Calculated properties

rhombohedral CoNi₆Cu in R3̄m, rhombohedral, (0001) facet, slab: large
functional: DFT (r2SCAN)
adsorption energy of H by r2SCAN: -0.509 eV
adsorption energy of CO by r2SCAN: -1.77 eV
adsorption energy of H less that of CO by r2SCAN: 1.26 eV

Ta12Al in R-3m
functional: DFT (r2SCAN)
adsorption energy of H by r2SCAN: -1.19 eV

hexagonal ErAgPb in P6̄2m, hexagonal, (112̄1) facet
functional: DFT (r2SCAN)
adsorption energy of H by r2SCAN: -0.91 eV
adsorption energy of OOH by r2SCAN: 1.085 eV
adsorption energy of H less that of OOH by r2SCAN: -2.00 eV

orthorhombic SrNi₁₀As₆ in Pnma, orthorhombic, (1 0 0) facet
functional: DFT (r2SCAN)
adsorption energy of H by r2SCAN: -0.424 eV

orthorhombic LaHf₄N₆ in Cmcm, orthorhombic, (1 3 0) facet, slab: large
functional: DFT (r2SCAN)
adsorption energy of H by r2SCAN: -0.543 eV

monoclinic Y₂Hf₂N₃ in C2/m, monoclinic, (3 1 1̄) facet
functional: DFT (r2SCAN)
adsorption energy of H by r2SCAN: -1.11 eV

C49 ZrSi₂, (0 2 1) facet
functional: DFT (r2SCAN)
adsorption energy of H by r2SCAN: -0.63 eV

orthorhombic TaNiGe in Pnma, orthorhombic, (2 1 0) facet
functional: DFT (r2SCAN)
adsorption energy of H by r2SCAN: -0.85 eV
adsorption energy of N by r2SCAN: -1.07 eV
adsorption energy of H less that of N by r2SCAN: 0.22 eV

Ti3O5 in C2/m, (001) surface
functional: DFT (r2SCAN)
adsorption energy of H by r2SCAN: 0.17 eV

Ca2NiOsO6 in P21/c, (010) surface
functional: DFT (r2SCAN)
adsorption energy of H by r2SCAN: -1.088 eV
adsorption energy of CO by r2SCAN: -0.66 eV
adsorption energy of H less that of CO by r2SCAN: -0.43 eV

Y6MnBi2 in P-62m, (11-20) surface
functional: DFT (r2SCAN)
adsorption energy of H by r2SCAN: -1.07 eV
adsorption energy of CH3 by r2SCAN: -0.24 eV
adsorption energy of H less that of CH3 by r2SCAN: -0.83 eV

orthorhombic TaMoB in Cmcm, orthorhombic
functional: DFT (r2SCAN)
adsorption energy of H by r2SCAN: -1.07 eV
adsorption energy of N by r2SCAN: -2.01 eV
adsorption energy of H less that of N by r2SCAN: 0.94 eV

monoclinic Hf₅C₄O in C2/m, monoclinic, slab: large
functional: DFT (r2SCAN)
adsorption energy of H by r2SCAN: -0.19 eV

tetragonal NiPtSn₄ in P4/mmm, tetragonal, (1 0 1) facet, slab: large
functional: DFT (r2SCAN)
adsorption energy of H by r2SCAN: 0.02 eV
adsorption energy of O by r2SCAN: 0.92 eV
adsorption energy of H less that of O by r2SCAN: -0.90 eV

orthorhombic YNiCu in Cmcm, orthorhombic
functional: DFT (r2SCAN)
adsorption energy of H by r2SCAN: -0.797 eV
adsorption energy of H less that of CO by r2SCAN: 1.23 eV

AuCu3-type UGe3 in Pm-3m, (111) surface
functional: DFT (r2SCAN)
adsorption energy of H by r2SCAN: 0.32 eV
adsorption energy of S by r2SCAN: -0.96 eV
adsorption energy of H less that of S by r2SCAN: 1.28 eV